Simulation summary

KNaMgGeO4 (Pca21, No. 29) by r2SCAN+rVV10 → shear modulus 35 GPa, E-modulus 90 GPa
MoO3 (I23, No. 197), temperature: 900, bands: hse06, carriers: electrons, doping: 19 by perturbation theory (r2SCAN) → ε_inf specified in the AMSET settings 5.3
K2NiO2 (I4/mmm, No. 139) by r2SCAN+U → maximum local moment m_max 1.36 μ_B, magnetization 0.00 T, energy gain of the FM state over the most stable alternative spin configuration -6 meV per magnetic atom
DySBr (Pmmn) by r2SCAN+rVV10 with independent particles and HSE06's gap, at long wavelengths → independent-particle birefringence Δn in the long-wavelength limit 0.116, long-wavelength refractive index (IPA) 2.12